Calculated properties

rev-vdW-DF2//r²SCAN+rVV10 run on hydroxylated MgO(111), with 13.1 bridging OH per nm², after adsorbing 8.7 HCl per nm², 0.92 nm² cell (remark: a rebuilt layer, which a real surface needn't reach) finished: shift of the vacuum level from the unmodified surface (against the potential deep in the slab) = 3.95 eV
RPBE//r²SCAN+rVV10 run on GaAs(110) slab, initially bare, with O surface coverage of 13.3 atoms per square nanometre, lateral cell area of 1.35 nm² (remark: a rebuilt layer, which a real surface needn't reach; r2SCAN+rVV10 missed its lab check on level shifts) finished: shift of the vacuum level from the unmodified surface (against the potential deep in the slab) = 0.37 eV
HSE06//r²SCAN+rVV10 run on α-quartz SiO2(10-10) with 7.6 vicinal silanols per nm², after replacing 0.8 OH per nm² by F, lateral cell area of 1.31 nm² finished: shift of the vacuum level from the unmodified surface (against the potential deep in the slab) = 0.09 eV
r²SCAN+rVV10 run on initially bare rutile TiO2(110), after replacing 3.5 O per nm² by S, lateral cell area of 1.15 nm² (remark: sensitive to the slab's thickness) finished: shift of the vacuum level from the unmodified surface (against the potential deep in the slab) = 0.39 eV
RPBE//r²SCAN+rVV10 run on SrO-terminated tetragonal SrTiO3(001), initially bare, with 2.5 O per nm² each replaced by 2 F, lateral cell area of 1.21 nm² finished: shift of the vacuum level from the unmodified surface (against the potential deep in the slab) = 1.84 eV
rev-vdW-DF2//r²SCAN+rVV10 run on initially bare InP(110), after adsorbing 1.4 Br per nm², 1.47 nm² cell (remark: r2SCAN+rVV10 missed its lab check on level shifts) finished: shift of the vacuum level from the unmodified surface (against the potential deep in the slab) = 0.37 eV
RPBE//r²SCAN+rVV10 run on m-WO3(001), initially bare, θ(HF) = 1.8 nm⁻², lateral cell area of 1.08 nm² finished: shift of the vacuum level from the unmodified surface (against the potential deep in the slab) = 0.10 eV
HSE06//r²SCAN+rVV10 run on HF/GeO2(110) (rutile, 1.9 molecules nm⁻² adsorbed on the clean surface), lateral cell area of 1.07 nm² (remark: sensitive to the slab's thickness) finished: shift of the vacuum level from the unmodified surface (against the potential deep in the slab) = -0.23 eV
HSE06//r²SCAN+rVV10 run on initially bare rutile SnO2(110), after adsorbing 4.7 H per nm², 1.29 nm² cell (remark: a rebuilt layer, which a real surface needn't reach; electrons probably enter the slab's conduction band, so it's sensitive to the cell and method; its electronic state is in doubt; sensitive to the slab's thickness) finished: shift of the vacuum level from the unmodified surface (against the potential deep in the slab) = -2.05 eV
r²SCAN+rVV10 run on In0.5Ga0.5As(110) slab, initially bare, with Cl surface coverage of 5.5 atoms per square nanometre, lateral cell area of 1.46 nm² (remark: a rebuilt layer, which a real surface needn't reach; the alloy is an ordered stand-in; this method missed its lab check on level shifts) finished: shift of the vacuum level from the unmodified surface (against the potential deep in the slab) = 1.62 eV
HSE06//r²SCAN+rVV10 run on 4H-SiC(000-1) with each top C singly capped by H, 3.1 H per nm² of which are replaced by I, lateral cell area of 0.98 nm² (remark: on the hexagonally stacked one of this polytype's two terraces; r2SCAN+rVV10 missed its lab check on level shifts) finished: shift of the vacuum level from the unmodified surface (against the potential deep in the slab) = 1.06 eV
r²SCAN+rVV10 run on Ge(100)-(2×1) with singly H-capped dimer atoms and 18.8 O/nm² adsorbed, lateral cell area of 1.28 nm² (remark: a rebuilt layer, which a real surface needn't reach; this method missed its lab check on level shifts) finished: shift of the vacuum level from the unmodified surface (against the potential deep in the slab) = 1.69 eV